Computed values

compound; space group; theory; small-sphere absorption in water over the 400–700 nm range [μm²/μm³]; small-sphere absorption in water over the 700–1350 nm range [μm²/μm³]
Ca2NRuZn; P4/mmm; DFT-r2SCAN; 26; 6.1
Cu2Ga3Sr; Cmcm; DFT-r2SCAN; 11; 3.3
NiAu2Ga2; P21/m; DFT-r2SCAN; 15; 4.0
TiAu4Al; Cmmm; DFT-r2SCAN; 11; 3.6
AgAl6Zn; Amm2; DFT-r2SCAN; 4.9; 1.3
Ca2LaSe3; Immm; r²SCAN+rVV10; 5.1; 25
TiSnSe2; P63/mmc; DFT-r2SCAN; 21; 7.0
Ag5Au7; C2/m; DFT-r2SCAN; 37; 0.81
CaAuIn3; P21/m; DFT-r2SCAN; 12; 3.9
CaLaNiSi; R3m; r²SCAN+rVV10; 27; 7.6
BaNiSn2; R-3m; DFT-r2SCAN; 15; 9.3
Pd9PtZn2; P4/mmm; DFT-r2SCAN; 17; 2.9
Au3LaSc2; P4/mmm; DFT-r2SCAN; 26; 6.8
Au2Pd5Zn; I4/mmm; DFT-r2SCAN; 21; 4.0
SrBi3; C2/m; r²SCAN+rVV10; 13; 3.8
C4NbZr3; Cmmm; DFT-r2SCAN; 11; 10
ScIrGa2; Cmcm; DFT-r2SCAN; 17; 5.7
Mg2Pt4Ga3; Cmce; DFT-r2SCAN; 20; 3.9
B7MoY3; Cmcm; DFT-r2SCAN; 13; 6.3
AgBaSr; I4mm; DFT-r2SCAN; 43; 7.4
AlMnNiRu; F-43m; DFT-r2SCAN; 12; 3.0
AgBa4Pd3; Pmm2; DFT-r2SCAN; 21; 7.8
CuHf2N; Cmcm; DFT-r2SCAN; 18; 4.8
BaYS2; R3m; r²SCAN+rVV10; 14; 28